{"compound": "orthorhombic Li2FeF5", "space_group": "Cmcm", "method": "r2SCAN+U", "hole effective mass along c [mₑ]": 10, "hole mass along the b-axis [mₑ]": 13}
{"compound": "trigonal Fr3LaSb2O6", "space_group": "P-3m1", "method": "DFT-r2SCAN", "mean Bader basin volume V_Bader of Fr [Å^3]": 39.1, "mean Bader basin volume V_Bader of La [Å^3]": 18.9, "mean Bader basin volume V_Bader of Sb [Å^3]": 28.8, "mean Bader basin volume V_Bader of O [Å^3]": 16.8}